First-principles data

formula; space group; functional; remark; energy of formation [eV per atom]; measured
Cd4SSeTe2; R3m; PET-MAD-S 1.6 (machine-learned potential); -; -0.65; -
Al2BaS4; Cccm; PET-MAD-S 1.6+D3(BJ) (machine-learned potential); -; -1.81; -
PtNiO4; C2/m; SCAN+rVV10; doubtful: it includes the strain energy of another functional's geometry; -0.85; -
Sc6Bi4SeS; C2/m; DFT (PBEsol); -; -1.05; -
CdPd3; Pmm2; PET-OMAD-S (machine-learned potential); -; -0.24; -
RbBrCl2; R-3m; DFT (PBEsol); -; -1.16; RbBrCl2 (phase not stated): formation enthalpy = -116.2 kcal/mol (298 K)
SnPtCuSc; F-43m; DFT (PBEsol); -; -0.70; -
CsLiS; P4/nmm; DFT (PBEsol); -; -1.25; -
Ti3SeO5; P31m; DFT-LDA; -; -2.99; -
Mg6SeS5; P-62m; PET-OMat-S+D3(BJ) (machine-learned potential); -; -1.52; -
Rh5V3; Amm2; HSE06 hybrid DFT; -; -0.46; -
Sr2GeO4; I4/mmm; r2SCAN meta-GGA; -; -2.67; -